DFT results

According to r2SCAN with spin-orbit coupling, by independent particles and with the shift to HSE06's gap, at long wavelengths, AuBiO<sub>2</sub> [P2<sub>1</sub>/m, No. 11] (gap: HSE06, wavelength: 633, thickness: 500) has a static refractive index (independent-particle approximation with spin-orbit coupling) of 2.64 and a static-limit birefringence Δn(0) at the independent-particle level (SOC included) of 0.226.